We ran r²SCAN-D4//rev-vdW-DF2 on gaseous WC4F6O4 in the saturated vapor over solid W2(O2CCF3)4 (molecules joined by long bonds, space group P-1, 1 formula unit per primitive cell, hypothetical packing copied from the Mo analogue) (remark: the same calculation in rev-vdW-DF2 missed its lab check on differences between like compounds; melting and decomposition are ignored; this method overstates metal-organics' vapor pressures, on average over tenfold; a very soft mode may overstate the entropy and pressure) and found that its mole fraction at T(P_vap = 1 Torr) is 1.3e-33.

We ran optB88-vdW on rev-vdW-DF2 geometries on an ordered monolayer of the phosphonic acid C11H25O3P (R-PO(OH)2 → RPO3H* + ½ H2, R = undecyl) on clean (100) facet of TiN (4.48 molecules per square nanometre, with 2 in the computational cell) (remark: this kind of calculation missed its lab check; such changes were mostly too negative; noisy by about 0.05 eV) and found that its work function shift ΔΦ on coating is 0.42 eV.

When the gas-phase bond fission of ZrF₂Cl yielding ZrF₂ + Cl is calculated with PBE0-D3(BJ)//ωB97X-D3(BJ) (remark: not checked against measurements; a ground state's spin is unsure), the bond cleavage energy at 0 K is 5.32 eV.

When the post-reaction complex for the gas-phase ligand metathesis MoCl₄ + AlH₃ → MoHCl₃ + AlH₂Cl (spin multiplicity 3) is calculated with ωB97X-D3(BJ), the Cl-Al Mayer bond order (extra bond between the reactants) is 0.66, the total Hirshfeld charge of the reactant 1 fragment is -0.07 e and the summed atomic spin populations Σρ_spin of the reactant 1 fragment is 1.94.

We ran r²SCAN-D4/SMD//B3LYP-D4 on the Cl₂ + GeH₂(GeH₃)₂ reaction yielding GeH₂Cl(GeH₃) + GeH₃Cl in water (purely implicit solvation in pure water, undissociated molecules at 1 M) (remark: checked against only a few measurements) and found that its Δ_rG(25 °C) is -300.2 kJ mol⁻¹.

When the precomplex for the vapor-phase addition of WCl₅ to cyclic NHSiH₂NHSiH₂ forming W(NHSiH₂NHSiH₂Cl)Cl₄ (doublet; second reactant: a molecular model of a silazane ring of two Si; surface modeled: silicon nitride) is calculated with ωB97M-V//ωB97X-D3(BJ) (remark: not checked against measurements; a structure keeps a stray imaginary mode; strong spin-orbit coupling is left out), the relative enthalpy ΔH at 298 K (isolated reactants taken as zero) is -106.1 kJ mol⁻¹.

When the gas-phase reaction Al(CH3CH(CH3)O)(N(CH3)2)2 → AlH(N(CH3)2)2 + CH3C(CH3)O is calculated with r²SCAN+rVV10//PBE0-D3(BJ) (remark: the same calculation in ωB97M-V missed its lab check on main-group barriers; the saddle lies below the separated products), the enthalpy barrier at 298 K for one step is 137.2 kJ mol⁻¹.

When N_O in amorphous In-Ga oxide (In:Ga = 1:2) (where the host O had one 1.78 Å bond to Ga and two bonds to In of 2.05 and 2.12 Å) is calculated with DFT-r2SCAN (remark: a learned potential made the glass; not checked against measurements, and a related check on crystals missed; a single hole may be bound too weakly; one site in one model; includes a lasting rearrangement of the glass; the holes would rather be in the valence band), the effective correlation energy U is 1.58 eV.

We ran PBEsol on r²SCAN geometries on an O vacancy (1.2 Å outside the electrode's outer plane; nearest its centre are Al at 1.6 Å, Mo at 1.9 Å and Mo at 2.0 Å) in a stack of Mo(110)–amorphous Al₂O₃–Mo(110) junction with O added at an areal density of 6.2 nm⁻² (remark: atoms' shifts narrowly missed their lab check; one small model of the interface; the stack has a lower, rebuilt form) and found that its defect-induced initial-state ΔE_B(Al 2p) for one atom at a distance of 3.4 Å from the defect center is 0.04 eV, its defect-induced initial-state ΔE_B(Mo 3d) for one atom at a distance of 3.5 Å from the defect center is -0.04 eV, its defect-induced initial-state ΔE_B(O 1s) for one atom at a distance of 3.6 Å from the defect center is 0.05 eV and its defect-induced initial-state ΔE_B(Al 2p) for one atom at a distance of 3.6 Å from the defect center is 0.10 eV.

When the gas-phase ligand exchange Ni(CH2CHCH2)2 + AlCl3 → Ni(CH2CHCH2)Cl + Al(CH2CHCH2)Cl2 is calculated with transition-state theory with Eckart tunneling on PBE0-D3(BJ)//ωB97X-D3(BJ) (remark: not checked against measurements; in ωB97M-V at 300 °C it's limited by the products' separation, so only an upper bound; a lower saddle may exist; overstated, as the saddle lies below the reactants), the log10 of the high-pressure-limit rate constant (cm³ molecule⁻¹ s⁻¹) at 100 °C is -22.4, the log10 of the high-pressure-limit rate constant (cm³ molecule⁻¹ s⁻¹) at 200 °C is -19.2, the log10 of the high-pressure-limit rate constant (cm³ molecule⁻¹ s⁻¹) at 300 °C is -17.1 and the log10 of the high-pressure-limit rate constant (cm³ molecule⁻¹ s⁻¹) at 400 °C is -15.6.

We ran PBEsol + Landauer transport on the Σ5 (210)[001] symmetrical tilt grain boundary of CsCl-type RuAl with interstitial fluorine (0.84 at/nm² of solute) (remark: the same calculation in r2SCAN missed its lab check on pure metals' clean boundaries; may not be converged; the boundary changed form in its last relaxation) and found that its additional specific resistance due to the solute is 0.070 fΩ m², its area-normalized resistance is 1.76 fΩ m², its mean electron reflection probability is 70.2 % and its Landauer conductance divided by cross-sectional area is 0.3980 ×10¹⁵ S/m².

We ran harmonic transition-state theory on optB88-vdW//rev-vdW-DF2 on CH₃N(CH₂)CH₂* → CH₃N(CH)CH₂* + H* on Al/Ir-terminated IrAl(110) (remark: the same calculation in rev-vdW-DF2 missed its lab check on barriers) and found that its base-10 logarithm of the forward reaction rate constant in s⁻¹ at 200 °C is 3.5, its base-10 logarithm of the forward reaction rate constant in s⁻¹ at 300 °C is 5.2, its base-10 logarithm of the forward reaction rate constant in s⁻¹ at 400 °C is 6.4 and its common logarithm of the rate constant of the back reaction in s⁻¹ per site, at 300 °C and unit coverages is 1.4.

When In-O bond breaking by H2O in the water-solvated In(OH)F(H₂O)-OIn(OH)₂(H₂O) cluster model of In₂O₃ (hydrolyzed in pure water, 3 more waters included explicitly) is calculated with ωB97M-V/C-PCM//B3LYP-D4 (remark: this method missed its lab check; the metal has fewer neighbors than in many solids, so may react far more easily than its film; the metal may hold too few waters; ωB97M-V's barriers on metals are below measured ones; forms with a further bridge, which can be much lower, were left out), the ΔG‡ at 25 °C (maximum rise in G from the reactants or any prior minimum) is 55.9 kJ mol⁻¹ and the log₁₀(k_TST/s⁻¹) per bond (pure H₂O, 25 °C) is 3.0.

We ran PBEsol ΔSCF on r²SCAN geometries on the (Si_In–Hᵢ) defect complex in bixbyite In₂O₃ (charge +2, on the In site with 6 O at 2.13 to 2.23 Å, atom: O with 1 H at 0.98 Å, 3 In at 2.16 to 2.23 Å and 1 O at 2.53 Å, 1.0 Å from the defect) (remark: such values missed their lab check) and found that its O 1s core-level shift relative to the perfect crystal is 2.26 eV.

When one gallium atom on free-standing monolayer 1H-MoS₂ with one molybdenum vacancy is calculated with r²SCAN+rVV10 (remark: not checked against measurements; the atom falls into the opening, which then holds it; leaving the opening costs more), the ΔE‡ for passage through the sheet, relative to the landing site is 0.00 eV.

When the reaction OH* + AcOH → OAc* + H2O (AcOH = acetic acid) on β-Si₃N₄(0001) with mixed OH/NH termination (6.0 and 6.0 groups per nm², respectively) (1.50 nm² supercell, gas pressure 10 Pa) is calculated with transition-state theory on r²SCAN+rVV10 (remark: this method missed its lab check on sticking probabilities; the slab has a lower form), the log10 of the site-normalized net reaction rate in s⁻¹ at 150 °C, with competing channels neglected is -12.3, the log10 of the site-normalized net reaction rate in s⁻¹ at 250 °C, with competing channels neglected is -10.1, the log10 of the site-normalized net reaction rate in s⁻¹ at 350 °C, with competing channels neglected is -8.6 and the log10 of the site-normalized net reaction rate in s⁻¹ at 450 °C, with competing channels neglected is -7.5.